Simulation summary

Q: What does r2SCAN with HSE06 band edges give for Cd on Ga's site in Ga3AlP4 in P-43m (an ordered alloy) (remark: may be too deep; only probably shallow; this method missed its lab check)?
A: The charge-state transition level (0/-1) referenced to the VBM is 0.18 eV and the charge-state transition level (0/-1) under the CBM is 2.11 eV.

Q: What does r2SCAN give for a Ge–vacancy defect pair (Ge<sub>Y</sub>–V<sub>O</sub>) in cubic yttrium oxide in #206 (in its lowest form at each charge) (remark: its two charges lie on unlike sites or axes; not checked against measurements)?
A: The charge-state transition level (+3/+1) referenced to the VBM is 1.91 eV, the pressure coefficient of ε(+3/+1) − E<sub>V</sub> is 3 meV/GPa and the pressure coefficient of E<sub>C</sub> − ε(+3/+1) is 25 meV/GPa.

Q: What does r2SCAN give for a Be–vacancy defect pair (Be<sub>Ga</sub>–V<sub>As</sub>) in gallium arsenide (GaAs) (net spin 1 μB at charge +1 and 0 μB at charge 0, in a metastable form at charge +1 and 0) (remark: one charge is never the lowest (negative U); one charge would lose its carrier to a band; this method missed its lab check)?
A: The charge-state transition level (+1/0) referenced to the VBM is -0.10 eV and the charge-state transition level (+1/0) under the CBM is 1.06 eV.

Task: estimate the r2SCAN result for a B-on-N antisite defect in c-boron nitride (net spin 0 μB at charge +4 and 1 μB at charge +3) (remark: one charge is never the lowest (negative U); an unsure charge correction; this method missed its lab check).
Answer: charge-state transition level (+4/+3) referenced to the VBM 0.06 eV and charge-state transition level (+4/+3) under the CBM 4.94 eV

Task: estimate the HSE06 result for a Ba dopant on a Hf site in monoclinic hafnium oxide (remark: a charge may not be stable; the host's gap may be too narrow).
Answer: charge-state transition level (+2/0) referenced to the VBM 0.89 eV and charge-state transition level (+2/0) under the CBM 4.83 eV

Q: What does HSE06 give for a Si dopant on a S site in Zn<sub>4</sub>SeS<sub>3</sub> in #215 (an ordered alloy) (remark: the host's gap may be too narrow)?
A: The charge-state transition level (+4/+2) referenced to the VBM is 0.60 eV, the charge-state transition level (+4/+2) under the CBM is 2.44 eV, the charge-state transition level (+2/0) referenced to the VBM is 0.78 eV, the charge-state transition level (+2/0) under the CBM is 2.25 eV, the charge-state transition level (0/-1) referenced to the VBM is 1.75 eV and the charge-state transition level (0/-1) under the CBM is 1.29 eV.

Task: estimate the r2SCAN with HSE06 band edges result for a Br dopant on a F site in fluorite calcium fluoride (remark: an unsure finite-size correction; a charge may not be stable; the host's gap may be too narrow).
Answer: charge-state transition level (+2/+1) referenced to the VBM 2.05 eV and charge-state transition level (+2/+1) under the CBM 7.40 eV

Q: What does G₀W₀@r2SCAN + r2SCAN+rVV10 relaxation energies give for interstitial Cu in alpha-molybdenum trioxide (remark: a lower state may be missing; less sure for a partly filled d or f shell; the host's gap is unsure; not converged with the cell's size; not checked against measurements)?
A: The charge-state transition level (+3/+2) referenced to the VBM is 0.25 eV and the charge-state transition level (+2/+1) referenced to the VBM is 2.02 eV.

Task: estimate the HSE06 result for interstitial H in 2H-tungsten diselenide in #194 (net spin 0 μB at charge +1 and 1 μB at charge 0).
Answer: charge-state transition level (+1/0) referenced to the VBM 1.16 eV and charge-state transition level (+1/0) under the CBM 0.28 eV

Task: estimate the G₀W₀@r2SCAN + r2SCAN+rVV10 relaxation energies result for interstitial Pt in wurtzite cadmium selenide (remark: a lower state may be missing; spin-orbit coupling matters here, and is left out; less sure for a partly filled d or f shell; not converged with the cell's size; not checked against measurements).
Answer: charge-state transition level (+1/0) referenced to the VBM 0.71 eV

Task: estimate the DD-RSH-CAM result for interstitial Ru in rhombohedral barium titanate (remark: a lower state may be missing; less sure for a partly filled d or f shell; this method missed its lab check).
Answer: charge-state transition level (+1/0) referenced to the VBM 4.09 eV and charge-state transition level (+1/0) under the CBM 1.10 eV

Task: estimate the HSE06 result for a C dopant on a Se site in cristobalite-like germanium diselenide in #122 (remark: the host's gap may be too narrow).
Answer: charge-state transition level (+1/-1) referenced to the VBM 0.85 eV and charge-state transition level (+1/-1) under the CBM 1.59 eV

Q: What does HSEsol give for a Zn–Zn defect pair (Zn<sub>Al</sub>–Zn<sub>Al</sub>) in α-alumina (in its lowest form at each charge) (remark: the spin is unsure; its two charges lie on unlike sites or axes; not checked against measurements)?
A: The charge-state transition level (+1/0) referenced to the VBM is 0.61 eV, the pressure coefficient of ε(+1/0) − E<sub>V</sub> is 6 meV/GPa and the pressure coefficient of E<sub>C</sub> − ε(+1/0) is 44 meV/GPa.

Task: estimate the HSE06 result for In on Sn's site next to In on Sn's site in rutile SnO2 in P42/mnm (in its lowest form at each charge) (remark: the pair may not be bound; not checked against measurements).
Answer: charge-state transition level (-1/-2) referenced to the VBM 1.15 eV, pressure coefficient of ε(-1/-2) − E<sub>V</sub> 2 meV/GPa and pressure coefficient of E<sub>C</sub> − ε(-1/-2) 53 meV/GPa

Q: What does HISS give for a Te–Te defect pair (Te<sub>Si</sub>–Te<sub>Si</sub>) in silicon (Si) (net spin 1 μB at charge +1 and 0 μB at charge 0) (remark: depends on the cell's size; this method missed its lab check)?
A: The charge-state transition level (+1/0) referenced to the VBM is 1.34 eV and the charge-state transition level (+1/0) under the CBM is 0.08 eV.

Task: estimate the DD-RSH-CAM result for interstitial Mg in indium aluminum phosphide InAlP<sub>2</sub> in #115 (remark: a lower state may be missing; the guest may have taken a host atom's site; this method missed its lab check).
Answer: charge-state transition level (+2/0) referenced to the VBM 2.05 eV and charge-state transition level (+2/0) under the CBM 0.33 eV

Q: What does DD-r2SCAN give for a Mn dopant on a Si site in 3C-silicon carbide (net spin 2 μB at charge +1 and 3 μB at charge 0)?
A: The charge-state transition level (+1/0) referenced to the VBM is 1.31 eV and the charge-state transition level (+1/0) under the CBM is 1.30 eV.

Q: What does HSE06 give for a vacancy of Si next to interstitial H in β-Si3N4 in P63/m (net spin 1 μB at charge -2 and 0 μB at charge -3) (remark: one charge is never the lowest (negative U))?
A: The charge-state transition level (-2/-3) referenced to the VBM is 2.31 eV and the charge-state transition level (-2/-3) under the CBM is 3.46 eV.

Task: estimate the HSE06 result for interstitial Fe in dysprosium oxide (Dy<sub>2</sub>O<sub>3</sub>) in #206 (remark: a lower state may be missing; less sure for a partly filled d or f shell; a charge may not be stable; the host's gap may be too narrow; this method missed its lab check).
Answer: charge-state transition level (0/-1) referenced to the VBM 5.36 eV and charge-state transition level (0/-1) under the CBM 0.11 eV

Task: estimate the r2SCAN+rVV10 with HSE06 band edges result for a Ge dopant on a Se site in magnesium zinc selenide MgZnSe<sub>2</sub> in #115 (an ordered alloy) (remark: the host's gap may be too narrow).
Answer: charge-state transition level (+2/+1) referenced to the VBM 0.65 eV, charge-state transition level (+2/+1) under the CBM 2.29 eV, charge-state transition level (+1/0) referenced to the VBM 0.92 eV, charge-state transition level (+1/0) under the CBM 2.02 eV, charge-state transition level (0/-1) referenced to the VBM 1.87 eV and charge-state transition level (0/-1) under the CBM 1.07 eV

Task: estimate the PBEsol on r2SCAN geometries result for Ta_i in amorphous Si<sub>3</sub>N<sub>4</sub> (mean over cells' lowest sites) (remark: not checked against measurements; a learned potential made the glass; the guest binds to a flaw of the glass in some cells).
Answer: charge-state transition level (+3/+2) referenced to the VBM 0.58 eV and charge-state transition level (+2/+1) referenced to the VBM 0.66 eV

Task: estimate the HSE06 result for Ge on Si's site next to interstitial Na in α-quartz SiO2 in P3221 (net spin 0 μB at charge +1 and 1 μB at charge 0, in a metastable form at charge +1) (remark: one charge is never the lowest (negative U)).
Answer: charge-state transition level (+1/0) referenced to the VBM 5.74 eV and charge-state transition level (+1/0) under the CBM 2.08 eV

Task: estimate the HISS result for an Y dopant on a Zr site in HZO (HfZrO<sub>4</sub>) in #7 (net spin 2 μB at charge +1 and 1 μB at charge 0) (remark: the same atoms are lower as another defect; the host itself traps this carrier about as well; this method missed its lab check).
Answer: charge-state transition level (+1/0) referenced to the VBM 0.94 eV and charge-state transition level (+1/0) under the CBM 5.55 eV

Q: What does HSE06 give for interstitial H in zircon (ZrSiO<sub>4</sub>) (net spin 0 μB at charge +1 and 1 μB at charge 0) (remark: one charge is never the lowest (negative U))?
A: The charge-state transition level (+1/0) referenced to the VBM is 5.82 eV and the charge-state transition level (+1/0) under the CBM is 0.64 eV.

Q: What does r2SCAN with HSE06 band edges give for a Ru dopant on a Mg site in magnesium aluminate spinel (remark: less sure for a partly filled d or f shell; a charge may not be stable; an unsure finite-size correction; the carriers may be the host's own; the host's gap may be too narrow)?
A: The charge-state transition level (+4/+3) referenced to the VBM is 0.09 eV and the charge-state transition level (+4/+3) under the CBM is 7.09 eV.

Task: estimate the HISS result for an Au dopant on a Ti site in antiferrodistortive strontium titanate (net spin 1 μB at charge 0 and 0 μB at charge -1) (remark: one charge is never the lowest (negative U); depends on the cell's size; may include a distortion of the host itself; this method missed its lab check).
Answer: charge-state transition level (0/-1) referenced to the VBM 2.17 eV and charge-state transition level (0/-1) under the CBM 1.89 eV

Q: What does HSE06 give for interstitial Mn in gallium antimonide (GaSb) (remark: an unsure finite-size correction; a lower state may be missing; spin-orbit coupling matters here, and is left out; less sure for a partly filled d or f shell; this method missed its lab check)?
A: The charge-state transition level (+2/+1) referenced to the VBM is 0.60 eV and the charge-state transition level (+2/+1) under the CBM is 0.28 eV.

Q: What does r2SCAN+rVV10 + spin-orbit coupling give for Pb_Te in free-standing monolayer 2H-MoTe<sub>2</sub> (remark: such values missed their lab check)?
A: The charge-state transition level (+1/0) referenced to the VBM is -0.10 eV, the charge-state transition level (+1/0) under the CBM is 1.14 eV, the absolute (+1/0) transition level (vacuum level = 0) is -5.05 eV, the charge-state transition level (0/-1) referenced to the VBM is 0.71 eV, the charge-state transition level (0/-1) under the CBM is 0.33 eV and the absolute (0/-1) transition level (vacuum level = 0) is -4.24 eV.

Task: estimate the HSE06 result for interstitial Ru in 1T-hafnium disulfide in #164 (remark: a lower state may be missing; less sure for a partly filled d or f shell; a charge may not be stable; this method missed its lab check).
Answer: charge-state transition level (0/-1) referenced to the VBM 1.76 eV and charge-state transition level (0/-1) under the CBM 0.10 eV

Task: estimate the r2SCAN with HSE06 band edges result for interstitial W in monoclinic ZrO2 in P21/c (remark: a lower state may be missing; spin-orbit coupling matters here, and is left out; less sure for a partly filled d or f shell; a charge may not be stable; the host's gap may be too narrow).
Answer: charge-state transition level (0/-1) referenced to the VBM 4.68 eV, charge-state transition level (0/-1) under the CBM 0.53 eV, charge-state transition level (-1/-2) referenced to the VBM 4.76 eV and charge-state transition level (-1/-2) under the CBM 0.45 eV

Q: What does HSE06 give for interstitial O in amorphous Ga-Zn oxide (Ga:Zn = 5:1) (at a site where it rests at charge 0 as a peroxide ion, with O bonded to Ga at 1.92 Å, Ga at 2.02 Å, and O bonded to Zn at 1.99 Å, Ga at 2.05 Å) (remark: a learned potential made the glass; not checked against measurements, and a related check on crystals missed; one site in one model)?
A: The charge-state transition level (0/-2) referenced to the VBM is 1.49 eV.

Task: estimate the DD-PBE0 on r2SCAN geometries result for an extra Ag atom in amorphous Ta2O5 (mean over cells' lowest sites) (remark: not checked against measurements; a learned potential made the glass).
Answer: charge-state transition level (+2/+1) referenced to the VBM 1.32 eV